Simulation summary

[transition-state theory on optB88-vdW//r²SCAN+rVV10] amorphous SiO₂ with 4.1 OH/nm², H2 adsorbed on a full inhibitor layer of benzotriazole (bound by benzotriazole + OH* → C6H4N3* + H2O; 2.1 per nm²), 1.45 nm² cell, gas at 10 Pa (remark: r2SCAN+rVV10 missed its lab check on layers' densities and losses; one patch of a glass that a learned potential made; the slab has a lower form): log10 of the equilibrium fractional coverage by the intact molecule, ignoring reactions (250 °C) = -6.5